Calculations on an O atom (bonded to 4 Zn; 2.96 Å from the defect) at an O vacancy holding one H (charge +1; as H on metal; the missing O was bonded to 2 In and 1 Zn; nearest metals Zn at 1.9 Å, In at 1.9 Å, In at 2.1 Å, Zn at 3.4 Å and Zn at 3.5 Å) in amorphous In-Zn oxide (In:Zn = 1:1) with HSE06 on r2SCAN geometries (remark: such values missed their lab check; a learned potential made the glass) yield a ¹⁷O quadrupole coupling constant (C_Q) of -1.73 MHz.